DFT results

With DD-PBE0 on HSE06 geometries, we obtain for a complex of lithium incorporated on the aluminum sublattice and germanium incorporated on the aluminum sublattice (LiAl–GeAl) in AlN (net charge 0, electron spin 1/2, roughly Cs local symmetry) a net spin on all the Al atoms of 0.00 electrons, a net spin on all the Ge atoms of 0.00 electrons, a net spin on all the Li atoms of 0.02 electrons and a net spin on all the N atoms of 0.97 electrons.
Calculations on Al on Si's site next to Be on Si's site in 4H-SiC [P63mc] (4H polytype, charge -1, spin 1, on the hexagonal site of Si and the hexagonal site of Si, about C1 symmetry) with DD-PBE0 on HSE06 geometries (remark: the ground state is unsure) yield a net spin on all the Al atoms of 0.03 electrons, a net spin on all the Be atoms of 0.11 electrons, a net spin on all the C atoms of 1.77 electrons and a net spin on all the Si atoms of 0.08 electrons.
With DFT-HSE06, we obtain for a complex of silicon incorporated on the aluminum sublattice and calcium incorporated on the aluminum sublattice (SiAl–CaAl) in α-Al₂O₃ [R3̄c] (spin-1/2 center with charge +1 and roughly C1 symmetry) a net spin on all the Al atoms of -0.02 electrons, a net spin on all the Ca atoms of 0.01 electrons, a net spin on all the O atoms of 1.00 electrons and a net spin on all the Si atoms of 0.00 electrons.